Computed values

Calculations on CdZnSi2O6 [R3] (+3% uniaxial deformation along [1-100]) with PBE+D3(BJ) yield an electron effective mass m* of 0.30 m₀.
With PBE+D4, we obtain for ZnO [P63/mmc] an E_f of -1.24 eV per atom. When ZnO (P63mc) is measured, the formation enthalpy is -83.17 kcal/mol (powder, 298 K, inactive, BET 0.5 m2/g).